Simulation summary

* LaMgNi$_2$Sn$_2$ [P$\bar{3}$m1, No. 164]: DFT-r2SCAN ρ 6.96 g cm⁻³, E$_{hull}$ (compound itself excluded from the hull) 36 meV per atom, cohesive energy 4.08 eV atom⁻¹, DOS at the Fermi level 0.61 per eV per atom
* Cu2InBSe4 [I-42m]: r²SCAN+rVV10 ρ 5.86 g cm⁻³, E$_{hull}$ (compound itself excluded from the hull) 39 meV per atom, cohesive energy 3.83 eV atom⁻¹
* Ca$_{11}$Fe$_2$N$_{10}$ [Cm, No. 8]: DFT-r2SCAN ρ 2.87 g cm⁻³, E$_{hull}$ (compound itself excluded from the hull) 39 meV per atom, cohesive energy 4.38 eV atom⁻¹
* CdSiN$_2$ [Pna2$_1$, No. 33]: DFT-r2SCAN ρ 5.90 g cm⁻³, E$_{hull}$ (compound itself excluded from the hull) 17 meV per atom, cohesive energy 4.56 eV atom⁻¹
* Sc$_3$Ni$_2$In$_3$ [P$\bar{6}$2m, No. 189]: DFT-r2SCAN ρ 6.54 g cm⁻³, E$_{hull}$ (compound itself excluded from the hull) 17 meV per atom, cohesive energy 4.10 eV atom⁻¹, DOS at the Fermi level 0.55 per eV per atom
* Y$_2$Sc$_2$O [P4/mmm, No. 123]: r²SCAN+rVV10 ρ 4.36 g cm⁻³, E$_{hull}$ (compound itself excluded from the hull) 74 meV per atom, cohesive energy 5.23 eV atom⁻¹, DOS at the Fermi level 1.02 per eV per atom
* BaAuGa [P213]: DFT-r2SCAN ρ 7.93 g cm⁻³, E$_{hull}$ (compound itself excluded from the hull) -42 meV per atom, cohesive energy 3.50 eV atom⁻¹, DOS at the Fermi level 0.23 per eV per atom
* Sr$_2$Cd$_3$ [Cmcm, No. 63]: DFT-r2SCAN ρ 5.29 g cm⁻³, E$_{hull}$ (compound itself excluded from the hull) 25 meV per atom, cohesive energy 1.70 eV atom⁻¹, DOS at the Fermi level 0.75 per eV per atom
* defect chalcopyrite HgAl$_2$Te$_4$: r²SCAN+rVV10 ρ 5.63 g cm⁻³, E$_{hull}$ (compound itself excluded from the hull) -28 meV per atom, cohesive energy 3.04 eV atom⁻¹; vs experimental value: density = 5.81 g/cm³ (defect chalcopyrite, structure assignment uncertain)
* UPt$_2$Zn$_4$ [P4$_2$/mnm, No. 136]: DFT-r2SCAN ρ 12.45 g cm⁻³, E$_{hull}$ (compound itself excluded from the hull) -34 meV per atom, cohesive energy 3.83 eV atom⁻¹, DOS at the Fermi level 0.47 per eV per atom
* LiMnB$_2$O$_5$ [P2$_1$/c, No. 14]: r²SCAN+U ρ 3.11 g cm⁻³, E$_{hull}$ (compound itself excluded from the hull) 34 meV per atom
* NbGeAs [P4/nmm, No. 129]: DFT-r2SCAN ρ 7.82 g cm⁻³, E$_{hull}$ (compound itself excluded from the hull) 22 meV per atom, cohesive energy 4.90 eV atom⁻¹, DOS at the Fermi level 0.31 per eV per atom
* Ba$_4$Sn$_3$O$_{10}$ [Cmce, No. 64]: DFT-r2SCAN ρ 6.37 g cm⁻³, E$_{hull}$ (compound itself excluded from the hull) 80 meV per atom, cohesive energy 5.17 eV atom⁻¹
* Mn7Si3O14 [P21]: DFT-r2SCAN ρ 4.25 g cm⁻³, E$_{hull}$ (compound itself excluded from the hull) 54 meV per atom, cohesive energy 5.52 eV atom⁻¹
* Ca$_7$CdTi$_8$Te$_8$O$_{48}$ [P312, No. 149]: r²SCANh ρ 4.67 g cm⁻³, E$_{hull}$ (compound itself excluded from the hull) 1 meV per atom
* Y5Si4 [P41212]: DFT-r2SCAN ρ 4.40 g cm⁻³, E$_{hull}$ (compound itself excluded from the hull) 11 meV per atom, cohesive energy 5.20 eV atom⁻¹, DOS at the Fermi level 0.79 per eV per atom; vs experimental value: Y5Si4 (phase not stated): density = 4.51 g/cm³ (X-ray)
* SbAsTe$_3$ [C2/m, No. 12]: r²SCAN+rVV10 ρ 6.12 g cm⁻³, E$_{hull}$ (compound itself excluded from the hull) 16 meV per atom, cohesive energy 2.73 eV atom⁻¹
* Na$_2$GeSe$_3$ [P2$_1$/c, No. 14]: r²SCAN+rVV10 ρ 3.80 g cm⁻³, E$_{hull}$ (compound itself excluded from the hull) -7 meV per atom, cohesive energy 3.30 eV atom⁻¹; vs experimental value: Na2GeSe3 (monoclinic, second modification): density = 3.72 g/cm³ (calculated from lattice parameters, X-ray)
* Zr$_2$Ge [I4/mcm, No. 140]: DFT-r2SCAN ρ 7.05 g cm⁻³, E$_{hull}$ (compound itself excluded from the hull) -25 meV per atom, cohesive energy 5.89 eV atom⁻¹, DOS at the Fermi level 0.45 per eV per atom
* HgZn$_2$Te$_3$ [Imm2, No. 44]: r²SCAN+rVV10 ρ 6.55 g cm⁻³, E$_{hull}$ (compound itself excluded from the hull) 5 meV per atom, cohesive energy 2.32 eV atom⁻¹
* AcPd$_2$Al$_5$ [Immm, No. 71]: DFT-r2SCAN ρ 6.22 g cm⁻³, E$_{hull}$ (compound itself excluded from the hull) -25 meV per atom, cohesive energy 4.44 eV atom⁻¹, DOS at the Fermi level 0.29 per eV per atom
* Ba2MnI6 [P21/c]: r²SCAN+U+rVV10 ρ 5.04 g cm⁻³, E$_{hull}$ (compound itself excluded from the hull) 3 meV per atom
* Cu$_{16}$Cd$_7$PdO$_{32}$ [I$\bar{4}$, No. 82]: r²SCANh ρ 6.84 g cm⁻³, E$_{hull}$ (compound itself excluded from the hull) 49 meV per atom
* Ta$_4$Ir [I4/m, No. 87]: DFT-r2SCAN ρ 17.79 g cm⁻³, E$_{hull}$ (compound itself excluded from the hull) 94 meV per atom, cohesive energy 8.13 eV atom⁻¹, DOS at the Fermi level 0.55 per eV per atom
* Ti$_2$ReZn [Fm$\bar{3}$m, No. 225]: DFT-r2SCAN ρ 9.55 g cm⁻³, E$_{hull}$ (compound itself excluded from the hull) 50 meV per atom, cohesive energy 4.96 eV atom⁻¹, DOS at the Fermi level 0.61 per eV per atom
* Ba3OsN3 [P63/m]: r²SCAN+rVV10 ρ 6.67 g cm⁻³, E$_{hull}$ (compound itself excluded from the hull) -105 meV per atom, cohesive energy 4.96 eV atom⁻¹
* Hf3ZrN [Cm]: DFT-r2SCAN ρ 11.42 g cm⁻³, E$_{hull}$ (compound itself excluded from the hull) 7 meV per atom, cohesive energy 6.75 eV atom⁻¹, DOS at the Fermi level 0.50 per eV per atom
* Ti6Ni16Si7 [Fm-3m]: DFT-PBEsol ρ 6.99 g cm⁻³, E$_{hull}$ (compound itself excluded from the hull) -57 meV per atom, DOS at the Fermi level 0.60 per eV per atom
* N$_6$S$_5$ (pentasulfur hexanitride) [C2/c, No. 15]: DFT-r2SCAN ρ 2.19 g cm⁻³, E$_{hull}$ (compound itself excluded from the hull) 692 meV per atom, cohesive energy 3.27 eV atom⁻¹
* CrAu$_5$ [Cmmm, No. 65]: DFT-r2SCAN ρ 16.67 g cm⁻³, E$_{hull}$ (compound itself excluded from the hull) 10 meV per atom, cohesive energy 3.46 eV atom⁻¹, DOS at the Fermi level 0.25 per eV per atom
* Zr$_5$Sb$_3$P [P6$_3$/mcm, No. 193]: DFT-r2SCAN ρ 7.49 g cm⁻³, E$_{hull}$ (compound itself excluded from the hull) 19 meV per atom, cohesive energy 5.40 eV atom⁻¹, DOS at the Fermi level 0.66 per eV per atom
* wurtzstannite copper zinc silicon selenide: DFT-r2SCAN ρ 5.27 g cm⁻³, E$_{hull}$ (compound itself excluded from the hull) 4 meV per atom, cohesive energy 3.49 eV atom⁻¹; vs experimental value: density = 5.25 g/cm³ (orthorhombic, calculated from lattice parameters)